TaNbMnB4 [Imm2], (010) surface, 4.8 Å film / DFT-PBEsol / D(E) averaged from about 0.2 eV below to about 0.2 eV above E<sub>F</sub> 0.695 states/eV per atom / spin polarization ratio near the Fermi energy 3.32 % / maximum local spin moment 2.431 μ_B
(001) rock salt InSe surface, 8.7-Å-thick slab / DFT-r2SCAN / D(E) averaged from about 0.2 eV below to about 0.2 eV above E<sub>F</sub> 0.390 states/eV per atom
(10-10) Ni<sub>2</sub>Zn<sub>2</sub>Ge surface [#164], 3.4-Å-thick slab / r²SCAN+rVV10 / D(E) averaged from about 0.2 eV below to about 0.2 eV above E<sub>F</sub> 0.546 states/eV per atom
(10-10) Ni<sub>2</sub>Si surface [#189], 16.6-Å-thick slab / DFT-PBEsol / D(E) averaged from about 0.2 eV below to about 0.2 eV above E<sub>F</sub> 0.488 states/eV per atom
ScPt<sub>2</sub>Si<sub>2</sub> [#129] / r²SCAN+SOC / D(E) averaged from about 0.2 eV below to about 0.2 eV above E<sub>F</sub> 0.464 states/eV per atom
ordered TiIn<sub>0.5</sub>Al<sub>0.5</sub> [#123] / DFT-PBEsol / D(E) averaged from about 0.2 eV below to about 0.2 eV above E<sub>F</sub> 0.846 states/eV per atom / Fermi velocity averaged over the Fermi surface 3.063 10⁵ m/s / isotropic shear modulus μ (Hill approximation) 66.21 GPa / modulus of elasticity (Hill average) 166.4 GPa / second-order elastic constant C<sub>11</sub> 213.5 GPa / second-order elastic constant C<sub>12</sub> 57.75 GPa
La5Ag3 [P4/mmm], (110) surface, 10.6 Å film / DFT-r2SCAN / D(E) averaged from about 0.2 eV below to about 0.2 eV above E<sub>F</sub> 1.147 states/eV per atom
(11-20) Ba<sub>2</sub>Ga<sub>3</sub>Si surface [#187], 8.6-Å-thick slab / DFT-HSE06 / D(E) averaged from about 0.2 eV below to about 0.2 eV above E<sub>F</sub> 0.437 states/eV per atom
(010) FeTi<sub>2</sub>Si<sub>2</sub> surface [#12], 7.5-Å-thick slab / DFT-r2SCAN / D(E) averaged from about 0.2 eV below to about 0.2 eV above E<sub>F</sub> 0.617 states/eV per atom / spin polarization ratio near the Fermi energy -9.52 % / maximum local spin moment 2.455 μ_B
AlB2-type YB2 [P6/mmm], (10-11) surface, 11.4 Å film / DFT-HSE06 / D(E) averaged from about 0.2 eV below to about 0.2 eV above E<sub>F</sub> 0.266 states/eV per atom
TaNb2Ge2 [P4/mbm], (101) surface, 9.4 Å film / rev-vdW-DF2 / D(E) averaged from about 0.2 eV below to about 0.2 eV above E<sub>F</sub> 0.610 states/eV per atom
(110) RuPt<sub>2</sub>Ni<sub>2</sub>Al<sub>5</sub> surface [#99], 4.2-Å-thick slab / DFT-HSE06 / D(E) averaged from about 0.2 eV below to about 0.2 eV above E<sub>F</sub> 0.417 states/eV per atom
Hf<sub>6</sub>CoPd<sub>2</sub> [#38] / BEEF-vdW / D(E) averaged from about 0.2 eV below to about 0.2 eV above E<sub>F</sub> 1.054 states/eV per atom
(100) HfRhPtIn surface [#119], 4.2-Å-thick slab / DFT-r2SCAN / D(E) averaged from about 0.2 eV below to about 0.2 eV above E<sub>F</sub> 0.398 states/eV per atom
HfSeTe [#6], nanosheet, number of layers: 2 / MS-B86bl / D(E) averaged from about 0.2 eV below to about 0.2 eV above E<sub>F</sub> 0.113 states/eV per atom
(100) ZrMnPt<sub>2</sub> surface [#139], 8.0-Å-thick slab / DFT (LDA) / D(E) averaged from about 0.2 eV below to about 0.2 eV above E<sub>F</sub> 0.987 states/eV per atom / spin polarization ratio near the Fermi energy -30.57 % / maximum local spin moment 4.258 μ_B
Zr4CuAs [P4/mcc], (101) surface, 6.2 Å film / DFT (LDA) / D(E) averaged from about 0.2 eV below to about 0.2 eV above E<sub>F</sub> 1.296 states/eV per atom
(100) Ni<sub>3</sub>Ge surface [#139], 7.2-Å-thick slab / DFT-r2SCAN / D(E) averaged from about 0.2 eV below to about 0.2 eV above E<sub>F</sub> 1.113 states/eV per atom
ThCr2Si2-type BaRu2As2 [I4/mmm], (101) surface, 7.8 Å film / DFT-r2SCAN / D(E) averaged from about 0.2 eV below to about 0.2 eV above E<sub>F</sub> 0.808 states/eV per atom
Rh, thin (0001)-oriented layer, ~13 Å thick, outermost Rh replaced by Ru / DFT (LDA) / D(E) averaged from about 0.2 eV below to about 0.2 eV above E<sub>F</sub> 1.399 states/eV per atom
SrCo<sub>2</sub>Ga<sub>2</sub> [#129] / DFT-PBEsol / D(E) averaged from about 0.2 eV below to about 0.2 eV above E<sub>F</sub> 0.641 states/eV per atom / isotropic shear modulus μ (Hill approximation) 34.80 GPa / modulus of elasticity (Hill average) 93.07 GPa / second-order elastic constant C<sub>11</sub> 148.8 GPa / second-order elastic constant C<sub>12</sub> 51.93 GPa / second-order elastic constant C<sub>13</sub> 83.10 GPa
Ca<sub>4</sub>Zn<sub>3</sub>Sn [#166] / DFT-HSE06 / D(E) averaged from about 0.2 eV below to about 0.2 eV above E<sub>F</sub> 0.562 states/eV per atom
(110) Fe<sub>3</sub>Al<sub>2</sub>B<sub>2</sub> surface [#65], 5.7-Å-thick slab / HISS / D(E) averaged from about 0.2 eV below to about 0.2 eV above E<sub>F</sub> 0.174 states/eV per atom / spin polarization ratio near the Fermi energy 25.35 % / maximum local spin moment 2.910 μ_B
CoNi<sub>2</sub>Cu [#166] / DFT-r2SCAN / D(E) averaged from about 0.2 eV below to about 0.2 eV above E<sub>F</sub> 0.849 states/eV per atom / Fermi velocity averaged over the Fermi surface 3.960 10⁵ m/s / spin polarization ratio near the Fermi energy -66.04 % / maximum local spin moment 1.981 μ_B
VAu [#11] / TASK / D(E) averaged from about 0.2 eV below to about 0.2 eV above E<sub>F</sub> 0.718 states/eV per atom / Fermi velocity averaged over the Fermi surface 3.471 10⁵ m/s
ScTi<sub>4</sub>Rh<sub>5</sub> [#123] / HSE12s / D(E) averaged from about 0.2 eV below to about 0.2 eV above E<sub>F</sub> 0.697 states/eV per atom
(110) NbRhCoGa surface [#216], 4.3-Å-thick slab / BEEF-vdW / D(E) averaged from about 0.2 eV below to about 0.2 eV above E<sub>F</sub> 1.155 states/eV per atom / maximum local spin moment 0.000 μ_B
(10-10) PdAuIn<sub>2</sub> surface [#164], 7.3-Å-thick slab / DFT-PBEsol / D(E) averaged from about 0.2 eV below to about 0.2 eV above E<sub>F</sub> 0.450 states/eV per atom
(110) Mg<sub>4</sub>Au<sub>5</sub>Al surface [#123], 9.2-Å-thick slab / DFT-HSE06 / D(E) averaged from about 0.2 eV below to about 0.2 eV above E<sub>F</sub> 0.279 states/eV per atom
BaLaPd<sub>2</sub>Ga<sub>2</sub>, thin (11-20)-oriented layer, ~9 Å thick, outermost Ga replaced by Pb / DFT-r2SCAN / D(E) averaged from about 0.2 eV below to about 0.2 eV above E<sub>F</sub> 0.595 states/eV per atom
(010) InBi surface [#59], 8.5-Å-thick slab / vdW-DF-cx / D(E) averaged from about 0.2 eV below to about 0.2 eV above E<sub>F</sub> 0.687 states/eV per atom
(100) HfNi<sub>2</sub>B<sub>2</sub> surface [#139], 5.1-Å-thick slab / HSEsol / D(E) averaged from about 0.2 eV below to about 0.2 eV above E<sub>F</sub> 0.547 states/eV per atom